Computed values

r2SCAN run on Sr3CaRh2Ag2N2 in Fmmm, #69 finished: density of states within about 0.4 eV of the Fermi level = 0.373 states/eV per atom, shear modulus (Hill average) = 36.32 GPa, Young's modulus (Hill average) = 93.18 GPa, energy of mixing from Ca2RhAgN and Sr2RhAgN in the P4/mmm structure = 11.38 meV/atom, Poisson's ratio (Hill average) = 0.283, longitudinal speed of sound in a polycrystal = 4.537 km/s
PBEsol run on TiHf2C2N in P3m1, #156 finished: density of states within about 0.4 eV of the Fermi level = 0.220 states/eV per atom
PBEsol run on MgCu2In in P6_3/mmc, #194, silver atom occupying a copper lattice site, sublattice concentration 1/12 finished: density of states within about 0.4 eV of the Fermi level = 0.283 states/eV per atom
LDA run on Ti2AlN MAX phase finished: density of states within about 0.4 eV of the Fermi level = 0.448 states/eV per atom
optB88-vdW run on NbSi4C5 in P3m1, #156, neutral lithium interstitial, 70-atom simulation cell finished: density of states within about 0.4 eV of the Fermi level = 0.205 states/eV per atom
PBEsol run on NbPdGe in P-62m, #189, neutral niobium-site vacancy, 27-atom simulation cell finished: density of states within about 0.4 eV of the Fermi level = 0.636 states/eV per atom
SOGGA11 run on BaSr2Cu in R3m, #160, neutral strontium-site vacancy (site 2 of 2), 28-atom simulation cell finished: density of states within about 0.4 eV of the Fermi level = 1.127 states/eV per atom
LDA run on ScAu2Zn in Fm-3m, #225 finished: density of states within about 0.4 eV of the Fermi level = 0.473 states/eV per atom
HSE06 run on D024 TiPd3 in P6_3/mmc, #194, tin atom occupying a titanium lattice site (site 2 of 2), sublattice concentration 1/12 finished: density of states within about 0.4 eV of the Fermi level = 0.242 states/eV per atom
PBEsol run on BaGa3Al4 in P4/mmm, #123, neutral gallium-site vacancy (5-fold site), 32-atom simulation cell finished: density of states within about 0.4 eV of the Fermi level = 0.282 states/eV per atom
PBEsol run on TaWS3Se, phosphorus atom occupying a sulfur lattice site (site 1 of 3) in a sheet, sublattice concentration 1/18 finished: density of states within about 0.4 eV of the Fermi level = 0.445 states/eV per atom
r2SCAN+D3(BJ) run on Pt4S2Se5Te in P3m1 finished: density of states within about 0.4 eV of the Fermi level = 0.248 states/eV per atom
PBEsol run on SrCa2YPt in P4/mmm, neutral Sr vacancy, 30-atom cell finished: density of states within about 0.4 eV of the Fermi level = 0.780 states/eV per atom
AM05 run on Al4Zr2C5 in R-3m, #166 finished: density of states within about 0.4 eV of the Fermi level = 0.175 states/eV per atom
TM run on MgAg2Sn in P4/mmm, #123, aluminum atom occupying a tin lattice site, sublattice concentration 1/8 finished: density of states within about 0.4 eV of the Fermi level = 0.299 states/eV per atom
PBEsol run on CaYSn2 in P4/mmm, #123 finished: density of states within about 0.4 eV of the Fermi level = 0.584 states/eV per atom, shear modulus (Hill average) = 26.39 GPa, Young's modulus (Hill average) = 67.84 GPa, elastic constant C11 = 82.33 GPa, elastic constant C12 = 27.10 GPa, elastic constant C13 = 39.84 GPa